I41/amd YSi2(101) on P63/mmc BaAgSb(10-12)
functional: r²SCAN+rVV10 with HSE06 band edges
remark: this method failed a lab check: a barrier's change between two metals on one substrate
electron injection barrier: 0.36 eV
hole injection barrier: 0.00 eV

Cl as an interstitial at the interface of TiN(111) on 4H-SiC(0001), 3.05×10¹⁴ per cm²
functional: HSE06
remark: the cell has a built-in field; a lone dopant may differ; an idealized interface; the same calculation in r2SCAN failed its lab check on Si and Ge
electron Schottky barrier height: 0.65 eV
ΦBp: 2.48 eV

Au on ZnS(110)
functional: r²SCAN with HSE06 band edges
remark: this method failed a lab check: a barrier's change between two contacts on one III–V crystal; this method failed a lab check: a barrier's change between two nitrides or other such compounds on Si or Ge
electron injection barrier: 1.60 eV
hole injection barrier: 1.76 eV
lab value: Au on ZnS: Schottky barrier for electrons 2 eV (300 K, n-type)

Cu2Sb in contact with 4H-SiC(0001)
functional: r²SCAN with HSE06 band edges
remark: this method failed its lab check
electron injection barrier: 1.36 eV
hole injection barrier: 1.78 eV

NbC in contact with InGaAs2(001)
functional: r²SCAN with HSE06 band edges
remark: this method failed a lab check: a barrier's change between two contacts on one III–V crystal; this method failed a lab check: a barrier's change between two nitrides or other such compounds on Si or Ge
electron injection barrier: -0.06 eV
hole injection barrier: 0.58 eV

PaAs(100) deposited on InP(100)
functional: r²SCAN+rVV10 with HSE06 band edges
remark: this method failed a lab check: a barrier's change between two metals on one substrate
electron injection barrier: 0.15 eV
hole injection barrier: 1.23 eV

Cu3Sn(100) deposited on SnO2(101)
functional: r²SCAN+rVV10 with HSE06 band edges
remark: this method failed a lab check: a barrier's change between two metals on one substrate
electron injection barrier: 0.03 eV
hole injection barrier: 2.82 eV

P63/mmc Ta2AlC(0001) on Cmc21 ZrGeTe4(010)
functional: r²SCAN+rVV10 with HSE06 band edges
remark: this method failed a lab check: a barrier's change between two metals on one substrate
electron injection barrier: 0.28 eV
hole injection barrier: 0.36 eV

TiNi2Ga on InGaAs2(001)
functional: r²SCAN with HSE06 band edges
remark: this method failed its lab check
electron injection barrier: -0.13 eV
hole injection barrier: 0.65 eV

MnNi3 on c-BN(001)
functional: r²SCAN with HSE06 band edges
remark: this method failed its lab check
electron injection barrier: 3.54 eV
hole injection barrier: 2.24 eV

PtBi in contact with Si(001)
functional: r²SCAN with HSE06 band edges
remark: this method failed its lab check
electron injection barrier: 0.69 eV
hole injection barrier: 0.43 eV

PtCoO2(0001) deposited on Pd3P2S8(0001)
functional: r²SCAN+rVV10 with HSE06 band edges
remark: this method failed a lab check: a barrier's change between two metals on one substrate
electron injection barrier: 1.00 eV
hole injection barrier: 1.52 eV